compound & space group & case & functional & result \\
\hline
Tl2SnTe3 & C2/m & (001)-plane biaxial strain: +2.4% & rev-vdW-DF2 & d_max from Te to its first coordination shell 2.874 Å; strain component in the direction normal to (001) -1.738 % \\
VPtTe4 & P2/m & -2.4% [100] uniaxial strain & PBE+D3(BJ) & d_max from Te to its first coordination shell 2.737 Å; avg. transverse strain ε_T 0.727 % \\
Ga8Te3Se3S2 & Cm & +4.5% [010] uniaxial strain & PBE+D3(BJ) & d_max from Te to its first coordination shell 2.664 Å; avg. transverse strain ε_T -1.161 % \\
Ge4SSeTe2 & Pm & -2.4% biaxial strain in the (001) plane & r2SCAN+rVV10 & d_max from Te to its first coordination shell 2.753 Å \\
NbWS3Te & Pmm2 & +2.4% [001] uniaxial strain & PBE+D3(BJ) & d_max from Te to its first coordination shell 2.788 Å; avg. transverse strain ε_T -0.563 % \\
Cd2Sn2S3Te & Pmmm & - & PBE & d_max from Te to its first coordination shell 3.014 Å \\
SbVTe4 & Pmn21 & -2% biaxial strain in the (001) plane & PBE+D3(BJ) & d_max from Te to its first coordination shell 3.271 Å \\
Cd4SSe2Te & Pm & (010)-plane biaxial strain: +2.25% & PBEsol & d_max from Te to its first coordination shell 2.819 Å; strain component in the direction normal to (010) -2.243 % \\